{"formula": "YAl3N4", "sg": "Cm", "case": "Mg on Al's site, an ordered alloy, on the 2a site with 4 N neighbours at a mean 1.95 Å", "xc": "DD-RSH-CAM", "remark": "a further charge may be stable; this method missed its lab check", "highest stable defect charge state [e]": 1, "lowest stable defect charge state [e]": -1}
{"formula": "(100) facet of TiN, N/Ti-terminated, with adsorbed OH", "case": "surface cell area 1.07 nm²", "xc": "optB88-vdW//rev-vdW-DF2", "remark": "not checked against measurements", "average formation energy per adsorbed species at 0.9 per square nanometre, relative to H₂O and H₂ in the gas phase [eV]": -1.06, "average formation energy per adsorbed species at 3.7 per square nanometre, relative to H₂O and H₂ in the gas phase [eV]": -1.20, "average formation energy per adsorbed species at 5.6 per square nanometre, relative to H₂O and H₂ in the gas phase [eV]": -1.18, "average formation energy per adsorbed species at 7.5 per square nanometre, relative to H₂O and H₂ in the gas phase [eV]": -1.17, "average formation energy per adsorbed species at 9.3 per square nanometre, relative to H₂O and H₂ in the gas phase [eV]": -1.15, "average formation energy per adsorbed species at 11.2 per square nanometre, relative to H₂O and H₂ in the gas phase [eV]": -1.13}
{"formula": "CH₃CH* + O* → CH₂CH* + OH* step on the (211) surface of Ir", "xc": "rev-vdW-DF2", "length of the breaking C-H bond in the transition state [Å]": 1.50, "H–O distance in the transition state, forming bond [Å]": 1.21, "modulus of the imaginary harmonic frequency of the transition structure on a rigid slab [cm⁻¹]": 1634, "net charge on the adsorbate at the saddle point (Bader partitioning) [e]": -0.73, "ZPE(TS) − ZPE(reactant state) [eV]": -0.15}
{"formula": "H⁻ + WHCl₄⁺ ion-pair channel of gas-phase WH₂Cl₄ under electron impact", "xc": "PBE0-D3(BJ)//ωB97X-D3(BJ)", "remark": "not checked against measurements", "reaction threshold energy from thermochemistry at 0 K [eV]": 9.44}
{"formula": "the gas-phase dissociative ionization e⁻ + InMe2(NEtMe) → InMe(NEtMe) + CH3⁺ + 2 e⁻", "xc": "B2GP-PLYP-D3(BJ)//ωB97X-D3(BJ)", "remark": "not checked against measurements", "reaction threshold energy from thermochemistry at 0 K [eV]": 12.41}
{"formula": "amorphous SiO₂ surface bearing 4.1 OH groups per nm²", "case": "reaction OH* + BuPO3H2 → O2P(OH)Bu* + H2O (BuPO3H2 = butylphosphonic acid), 1.45 nm² supercell", "xc": "optB88-vdW//r2SCAN+rVV10", "remark": "r2SCAN+rVV10 missed its lab check on barriers; one patch of a glass that a learned potential made; the slab has a lower form", "barrier height measured from the adsorbed state [eV]": 1.03, "apparent activation energy relative to the separated reactants [eV]": -0.70}
{"formula": "amorphous Ta₄N₅ with one Ta atom replaced by B", "case": "arithmetic mean over sites", "xc": "RPBE on r2SCAN geometries", "remark": "not checked against measurements; a learned potential made the glass; some hops differ from the host atom's; only 2 sites gave a value; sites were chosen for an easy hop of the host's atom", "defect-pair binding energy with a neighbouring V_Ta (positive: attractive, negative: repulsive) [eV]": -0.13, "vacancy-mechanism activation energy referenced to Ta self-diffusion, ΔE_m − E_b with E_b positive for attraction [eV]": -0.24}
{"formula": "single Rh adatom on Rh(111) with 25% of the surface-layer atoms replaced by Al", "xc": "transition-state theory on RPBE with PBEsol's prefactor", "remark": "not checked against measurements; the added element's arrangement is assumed", "hopping rate per path in the easiest direction at 25 °C [s⁻¹]": 1.3e+06, "hopping rate per path in the easiest direction at 100 °C [s⁻¹]": 2.3e+07, "hopping rate per path in the easiest direction at 250 °C [s⁻¹]": 6.4e+08, "hopping rate per path in the easiest direction at 400 °C [s⁻¹]": 4.1e+09}
{"formula": "Hf(OMe)4 adsorbed on bare β-Mo2N(001)", "case": "non-dissociative adsorption, θ = 0.69 nm⁻²", "xc": "vdW-DF2", "remark": "the surface is metastable, as it has a lower form", "shortest interfacial O-Mo bond, adsorbate O to substrate Mo [Å]": 2.23}
{"formula": "gas-phase bond fission of InBr₃(C₂H₄) yielding InBr₂(C₂H₄) + Br", "xc": "r2SCAN-D4//ωB97X-D3(BJ)", "remark": "not checked against measurements", "dissociation energy at 0 K [eV]": 3.28}
{"formula": "gas-phase electron-impact dissociative ionization Se(OH) + e⁻ → OH⁺ + Se + 2e⁻", "xc": "r2SCAN-D4//ωB97X-D3(BJ)", "remark": "not checked against measurements", "reaction threshold energy from thermochemistry at 0 K [eV]": 15.85}
{"formula": "diplatinum silicide (Pt₂Si)", "sg": "I4/mmm", "case": "(001) face, outer planes as cut: Pt2/Si/Pt2/Si at depths of 0.0/1.5/3.0/4.5 Å, axes: 4.0 × 4.0 × 6.0 Å", "xc": "rev-vdW-DF2", "remark": "not checked against measurements", "WF [eV]": 5.8, "experiment": "Pt2Si (I4/mmm): work function 5.6 eV"}